Computed values

[r2SCAN+U] triclinic CuV2O6 (space group P-1, no. 2): volume = 12.2 Å³/atom
[r²SCAN] orthorhombic NbGe2 (space group Cmcm, no. 63): volume = 16.8 Å³/atom
[r²SCAN] Ba2AgC (space group Cmce): volume = 32.4 Å³/atom
[r2SCAN+rVV10] tetragonal NaIrSi (space group P4/nmm, no. 129): volume = 18.7 Å³/atom